## La2Rh5B4 (Fmmm)
DFT-LDA results
inverse absorption coefficient α⁻¹ at 30.4 nm from time-dependent density functional theory: 17.4 nm
inverse absorption coefficient α⁻¹ at 58.4 nm from time-dependent density functional theory: 6.8 nm
reflectivity at 30.4 nm (TDDFT): 1.5 %
reflectivity at 58.4 nm (TDDFT): 13.3 %